HSE06 hybrid DFT run on Be3Zn3Si5GeAs12 (P1) (remark: doubtful: it includes the strain energy of another functional's geometry) finished: ΔH_mix relative to BeZnSi₂As₄ (C2) and BeZnGe₂As₄ (C2) = -0.110 meV per atom